Simulation summary

When CsCdBr₃ (cesium cadmium tribromide) [Pm3̄m] (with the lattice vectors of CsPbBr₃) is calculated with PBEsol+D3 (remark: doubtful: the gap is so narrow that the bands may be inverted), the directional harmonic mean hole mass ⟨1/m_h*⟩⁻¹ is 1.404 m_0.
When spinel tritin tetranitride (under an applied pressure of 12 GPa) is calculated with GLLB-SC (remark: doubtful), the directional harmonic mean hole mass ⟨1/m_h*⟩⁻¹ is 1.385 m_0.
When Ge4SSe3 [Pm] is calculated with rSCAN, the directional harmonic mean hole mass ⟨1/m_h*⟩⁻¹ is 0.561 m_0.
We ran DFT (PBEsol) on Mg3CdZn2O6 [Cm] (-1.5% uniaxial strain along [010]) (remark: doubtful: the differences between the cells may be largely numerical noise or rounding) and found that its directional harmonic mean hole mass ⟨1/m_h*⟩⁻¹ is 0.925 m_0.
When WO2Cl2 [Pmc21] (-3% uniaxial strain along [100]) is calculated with rev-vdW-DF2 (remark: doubtful), the directional harmonic mean hole mass ⟨1/m_h*⟩⁻¹ is 1.556 m_0.
We ran optB88-vdW on MoWCa₂O₈ [C2] (uniaxial strain ∥ [010]: -2.4%) and found that its directional harmonic mean hole mass ⟨1/m_h*⟩⁻¹ is 3.382 m_0.
When kappa-aluminum(III) oxide ((001) biaxial strain, ε_∥ = +2%, ε_⊥ = 0) is calculated with r2SCAN+D3(BJ)-ATM, the directional harmonic mean hole mass ⟨1/m_h*⟩⁻¹ is 1.616 m_0, the total energy per atom referenced to zero strain is 12.07 meV/atom and the average of the two in-plane principal stresses (tension taken as positive) is 10.40 GPa.
We ran DFT (PBE) on GeSiC₂ [P4̄m2] and found that its directional harmonic mean hole mass ⟨1/m_h*⟩⁻¹ is 0.408 m_0.
We ran DFT-LDA on BiSbSTe₂ [R3m] (+1% (0001) biaxial strain) (remark: doubtful: the gap is so narrow that the bands may be inverted) and found that its directional harmonic mean hole mass ⟨1/m_h*⟩⁻¹ is 0.053 m_0.
When ScSi₂NbO₈ [I4̄m2] (-2.4% (110) biaxial strain) is calculated with DFT (PBEsol), the directional harmonic mean hole mass ⟨1/m_h*⟩⁻¹ is 2.268 m_0, the total energy per atom referenced to zero strain is 13.51 meV/atom and the average of the two in-plane principal stresses (tension taken as positive) is -8.726 GPa.
When Cd₃S₂Se [Cm] is calculated with DFT (PBEsol), the directional harmonic mean hole mass ⟨1/m_h*⟩⁻¹ is 0.258 m_0.
When CaGa2Se4 [I-4] is calculated with DFT (r2SCAN), the directional harmonic mean hole mass ⟨1/m_h*⟩⁻¹ is 1.154 m_0.
When luzonite AlGa₃As₄ (-1.2% (001) biaxial strain) is calculated with RPBE+D4, the directional harmonic mean hole mass ⟨1/m_h*⟩⁻¹ is 0.154 m_0, the total energy per atom referenced to zero strain is 2.274 meV/atom and the average of the two in-plane principal stresses (tension taken as positive) is -1.381 GPa.
When high quartz (silicon(IV) oxide) is calculated with GLLB-SC (remark: doubtful), the directional harmonic mean hole mass ⟨1/m_h*⟩⁻¹ is 4.005 m_0.
We ran DFT (PBEsol) on WIn₆O₁₂ [R3̄] ((0001) biaxial strain, ε_∥ = +4.5%, ε_⊥ = 0) and found that its directional harmonic mean hole mass ⟨1/m_h*⟩⁻¹ is 3.983 m_0 and its average of the two in-plane principal stresses (tension taken as positive) is 12.59 GPa.
We ran DFT-LDA on VKSO₆ [P2₁2₁2₁] (remark: doubtful: the cell may not be fully relaxed) and found that its directional harmonic mean hole mass ⟨1/m_h*⟩⁻¹ is 8.813 m_0.
When BeCdSSe [Cm] is calculated with DFT (PBE), the directional harmonic mean hole mass ⟨1/m_h*⟩⁻¹ is 0.502 m_0.
When Al₃ScN₄ [P3m1] (with the lattice vectors of GaAl₃N₄) is calculated with DFT-LDA, the directional harmonic mean hole mass ⟨1/m_h*⟩⁻¹ is 1.207 m_0.
We ran DFT-LDA on K₂SbNbO₆ [Pmm2] (-2% (100) biaxial strain) and found that its directional harmonic mean hole mass ⟨1/m_h*⟩⁻¹ is 1.181 m_0.
When Al₅ScN₆ [C2/m] (uniaxial strain ∥ [010]: +2%) is calculated with mBJ, the directional harmonic mean hole mass ⟨1/m_h*⟩⁻¹ is 0.624 m_0.
We ran DFT-LDA on GaYN₂ [Cm] and found that its directional harmonic mean hole mass ⟨1/m_h*⟩⁻¹ is 0.660 m_0.
We ran DFT (PBEsol) on AlGa₂N₃ [Imm2] (+2% [010] uniaxial strain, lateral dimensions fixed) and found that its directional harmonic mean hole mass ⟨1/m_h*⟩⁻¹ is 0.474 m_0, its total energy per atom referenced to zero strain is 4.985 meV/atom and its uniaxial tensile stress (negative in compression) is 7.107 GPa.
When MnO (manganous oxide) [R3̄m] (uniaxial strain ∥ [112̄0]: -2%) is calculated with DFT (PBEsol), the directional harmonic mean hole mass ⟨1/m_h*⟩⁻¹ is 0.706 m_0, the maximum spin magnetic moment on a single atom is 4.261 Bohr magnetons, the total energy per atom referenced to zero strain is 2.357 meV/atom and the uniaxial tensile stress (negative in compression) is -3.537 GPa. Experimentally, unstrained MnO (NaCl type, rhombohedrally distorted, R-3m) has an ordered moment of 4.7 μB (for Mn).
We ran PBE+D3(BJ) on Bi₂Sb₂Se₃Te₃ [R3m] (uniaxial strain ∥ [11̄00]: -1%) (remark: doubtful: the gap is so narrow that the bands may be inverted) and found that its directional harmonic mean hole mass ⟨1/m_h*⟩⁻¹ is 0.173 m_0.